compound & symmetry & functional & result \\
\hline
rock-salt tin monophosphide & #225 & DFT (r2SCAN) & electronic density of states N(E_F) with SO coupling 0.31 per eV per atom \\
CuPt2Zn & #139 & DFT (r2SCAN) & electronic density of states N(E_F) with SO coupling 0.35 per eV per atom; E_coh with spin-orbit coupling 4.31 eV per atom \\
C4TaZr3 & #221 & DFT (r2SCAN) & electronic density of states N(E_F) with SO coupling 0.20 per eV per atom; E_coh with spin-orbit coupling 7.77 eV per atom \\
Fe2Te2Y5 & #63 & r2SCAN+rVV10 & electronic density of states N(E_F) with SO coupling 0.40 per eV per atom \\
I2Pu & #186 & r2SCAN+rVV10 & electronic density of states N(E_F) with SO coupling 0.55 per eV per atom \\
TlCu2S2 & I4/mmm & DFT (r2SCAN) & electronic density of states N(E_F) with SO coupling 0.52 per eV per atom \\
tin triphosphide & #166 & DFT (r2SCAN) & electronic density of states N(E_F) with SO coupling 0.21 per eV per atom \\
RhSc6Te2 & #189 & DFT (r2SCAN) & electronic density of states N(E_F) with SO coupling 0.91 per eV per atom \\